According to SevenNet-0 (machine-learned potential), Ta8Pt (I4/mmm, No. 139) (remark: without LO-TO splitting) has a highest-frequency Γ mode without LO–TO splitting of 134 1/cm.
According to MACE-MPA-0 (machine-learned potential), MgPbZn2Se4 (I-42m, No. 121) (remark: without LO-TO splitting) has a highest-frequency Γ mode without LO–TO splitting of 263 1/cm.
At the PBEsol level, BaSrAl4O8 (P-31m) (remark: without LO-TO splitting) shows a highest-frequency Γ mode without LO–TO splitting of 931 1/cm.
At the HSE06 level, ZrGaNi6 (P4/mmm, No. 123) (remark: without LO-TO splitting) shows a highest-frequency Γ mode without LO–TO splitting of 256 1/cm.
According to rVV10, C6H12N2S4 (P-1) (remark: without LO-TO splitting) has a highest-frequency Γ mode without LO–TO splitting of 3115 1/cm.
According to MACE-MPA-0 (machine-learned potential), Cu2HgIn2S5 (Cm) (remark: without LO-TO splitting) has a highest-frequency Γ mode without LO–TO splitting of 315 1/cm.
At the optB88-vdW level, HfSnSe4 (P-3m1, No. 164) (remark: without LO-TO splitting) shows a highest-frequency Γ mode without LO–TO splitting of 245 1/cm.
At the r2SCAN level, Hg3STe2 (P3m1, No. 156) (remark: without LO-TO splitting) shows a highest-frequency Γ mode without LO–TO splitting of 248 1/cm.
According to CHGNet 0.3.0 (machine-learned potential), Ti2W3O12 (Pbcn, No. 60) (remark: without LO-TO splitting) has a highest-frequency Γ mode without LO–TO splitting of 764 1/cm.
According to PBEsol, RhAg3Cu4 (P2/m) (remark: without LO-TO splitting) has a highest-frequency Γ mode without LO–TO splitting of 258 1/cm.
According to MACE-MPA-0 (machine-learned potential), Au8Li (I4/mmm, No. 139) (remark: without LO-TO splitting) has a highest-frequency Γ mode without LO–TO splitting of 281 1/cm.
According to SevenNet-l3i5 (machine-learned potential), Hf3Ta2NbN6 (P3m1, No. 156) (remark: without LO-TO splitting) has a highest-frequency Γ mode without LO–TO splitting of 696 1/cm.